{"formula": "trigonal InScPt2Ga2", "sg": "P-3m1", "xc": "HSE", "calculated band gap [eV]": 0.00}
{"formula": "orthorhombic CaPd6Bi", "sg": "Amm2", "xc": "SevenNet-l3i5 (machine-learned potential)", "Voigt–Reuss–Hill shear modulus [GPa]": 37.95, "E_Hill [GPa]": 102.9, "max. Γ phonon freq. (computed cell) [1/cm]": 207.3, "energy difference ΔE with respect to the P4/mmm ordered configuration [meV/atom]": 6.143, "polycrystalline Poisson's ratio ν (Hill average)": 0.355, "isotropic aggregate V_P [km s⁻¹]": 4.023}
{"formula": "Pb3Si4C3", "sg": "R3m", "xc": "r²SCAN", "crystallographic density D_x [g/cc]": 6.360, "mean NN distance [angstrom]": 2.071, "lattice parameter a [angstrom]": 3.573, "cell parameter along the c axis [angstrom]": 54.54, "mean first-shell distance ⟨R⟩ for the Pb site [angstrom]": 2.636}
{"formula": "trigonal VMnGaC", "sg": "P-3m1", "xc": "r²SCAN", "V/N [Å³ per atom]": 11.5}